EAM (force field) run on orthorhombic Co6PdNi in Pmm2, #25 (remark: without LO-TO splitting) finished: highest Γ-point phonon frequency = 307 1/cm